Computed values

compound, symmetry, case, theory, result
La4SbTe2Se, #10, -, HSE, N(E) within ~0.4 eV of E_F 0.427 states/eV per atom
La2Pt3InSi4, #21, "germanium replacing silicon (site 3 of 3), 1 out of 12", rev-vdW-DF2, N(E) within ~0.4 eV of E_F 0.304 states/eV per atom
In6GaN2As5, #160, -, HSE, N(E) within ~0.4 eV of E_F 0.070 states/eV per atom
La3NiAl5, #189, "tin replacing aluminum (6-fold site), doped with 10% tin", r²SCAN, N(E) within ~0.4 eV of E_F 0.574 states/eV per atom
Fe6GeSi, #123, "neutral vacancy on the germanium sublattice, calculated in a cell of 32 atoms", SCAN+rVV10, N(E) within ~0.4 eV of E_F 0.509 states/eV per atom; spin polarisation in the vicinity of the Fermi level -22.54 %; net magnetic moment of the simulation cell (spin only) 57.16 Bohr magnetons; maximum local spin moment 2.517 Bohr magnetons
MgTiCu4In2, #123, -, r²SCAN, N(E) within ~0.4 eV of E_F 0.332 states/eV per atom
Ti2Mo2Rh, #139, "manganese replacing molybdenum, 1 out of 10", HSE, N(E) within ~0.4 eV of E_F 0.362 states/eV per atom
V3Mo5N8, #164, "neutral vacancy on the molybdenum sublattice (site 2 of 3), calculated in a cell of 32 atoms", r²SCAN, N(E) within ~0.4 eV of E_F 0.454 states/eV per atom
PdIn, #221, "niobium replacing indium, 1 out of 16", HSE, N(E) within ~0.4 eV of E_F 0.368 states/eV per atom
ZnNi2Se4, #141, "neutral vacancy on the zinc sublattice, calculated in a cell of 28 atoms", GGA-PBEsol, N(E) within ~0.4 eV of E_F 0.602 states/eV per atom
Co2HfSi2, I4/mmm, -, r2SCAN+rVV10+SOC, N(E) within ~0.4 eV of E_F 0.475 states/eV per atom
hcp cadmium, -, "neutral hydrogen interstitial defect, calculated in a cell of 36 atoms", DFT-LDA, N(E) within ~0.4 eV of E_F 0.278 states/eV per atom
V2WSi3Ge3, C2, -, DFT-LDA, N(E) within ~0.4 eV of E_F 0.439 states/eV per atom
Mg4La5Ag, #123, -, r2SCAN+D3(BJ)-ATM, N(E) within ~0.4 eV of E_F 0.993 states/eV per atom
HfTa3Nb2N6, #156, -, GGA-PBEsol, N(E) within ~0.4 eV of E_F 0.219 states/eV per atom
BaRh2B2, #139, "neutral boron interstitial, calculated in a cell of 25 atoms", HSE, N(E) within ~0.4 eV of E_F 0.257 states/eV per atom
ZrNi2Sb, P63/mmc, "Al substituting for Ni, 1 in 16", r²SCAN, N(E) within ~0.4 eV of E_F 0.464 states/eV per atom
TiVInC, P63mc, "neutral Ti interstitial, 32-atom cell", HSE, N(E) within ~0.4 eV of E_F 0.389 states/eV per atom
WRh3, P63/mmc, "Mg substituting for W, 1 in 6", HISS, N(E) within ~0.4 eV of E_F 0.466 states/eV per atom
Mg2Rh2Si, P4/mbm, -, HSE, N(E) within ~0.4 eV of E_F 0.316 states/eV per atom
BaIrRhB2, #119, "neutral hydrogen interstitial defect, calculated in a cell of 25 atoms", r²SCAN, N(E) within ~0.4 eV of E_F 0.271 states/eV per atom
Ti3Rh2Au, #123, "niobium replacing titanium (next to 8 Rh and 4 Ti), 1 out of 12", r²SCAN, N(E) within ~0.4 eV of E_F 0.907 states/eV per atom; spin polarisation in the vicinity of the Fermi level 8.44 %; maximum local spin moment 0.737 Bohr magnetons
LaAg6Al2, #123, -, HSE, N(E) within ~0.4 eV of E_F 0.360 states/eV per atom
WMo2Ru5, Fmm2, "neutral Ru-on-Mo antisite, 32-atom cell", HSE12s, N(E) within ~0.4 eV of E_F 0.608 states/eV per atom